| Crystal | Symmetry | Method | Remark | Formation energy [eV per atom] | observed |
|---|---|---|---|---|---|
| BaSiF | R-3m | rev-vdW-DF2 | doubtful: it includes the strain energy of another functional's geometry | -2.1 | - |
| BaLaPt4 | F-43m | r²SCAN | - | -1.0 | - |
| Ti2CO | R3m | N12 | - | -1.7 | - |
| BaMn2Bi2 | P-3m1 | r²SCAN | not the ground state | -0.4 | - |
| MgZr2Sn | P4/mmm | revTPSS | - | -0.4 | - |
| FeMn3B2 | Fmm2 | PET-OMat-S (machine-learned potential) | - | -0.4 | - |
| beta-niobium monohydride | - | HSE | doubtful: it includes the strain energy of another functional's geometry | -0.3 | - |
| YPdLi4 | F-43m | HSE | - | -0.1 | - |
| SrY2O4 (strontium yttrate) | Fd-3m | GAM | - | -2.9 | - |
| Sc3Ir2Ni | Cmmm | r²SCAN | - | -0.9 | - |
| SrPtSi3 | I4mm | rev-vdW-DF2 | - | -0.7 | - |
| K4ZnSb2 | R-3m | vdW-DF2 | - | -0.6 | - |
| Cu3Al | I4/mmm | r²SCAN | - | -0.2 | Cu3Al (phase not stated): formation enthalpy = -16.8 kcal/mol (298 K) |
| NaAgCdSiTe4 | I-4 | LDA | doubtful: it includes the strain energy of another functional's geometry | -0.2 | - |
| MgZrO3 | R-3c | r2SCAN+D3(BJ) | - | -3.3 | - |
| Nb2Ru | P4/mmm | GGA-PBEsol | - | -0.2 | - |
| Ge2Sn3Si2C | Amm2 | SCAN+rVV10 | - | 0.5 | - |
| NiCu | Amm2 | GGA-PBEsol | - | 0.0 | - |
| Mg4Mn4Sn2SiGe | Imm2 | PET-OMat-S (machine-learned potential) | - | -0.1 | - |
| HfPt2S2Se4 | Cm | PET-OMAD-S+D3(BJ) (machine-learned potential) | doubtful: it relaxed to a cell whose proportions differ from the given one's by over 8% | -0.7 | - |
| CsInBr2 | R-3m | mBEEF | - | -1.4 | - |
| In2Al2PAs3 | P3m1 | PET-MAD-S 1.6 (machine-learned potential) | - | -0.5 | - |
| AlZr2Ti | P4/mmm | PET-MAD-S 1.6 (machine-learned potential) | - | -0.2 | - |
| YHfAl | P4/nmm | optB88-vdW | - | -0.3 | - |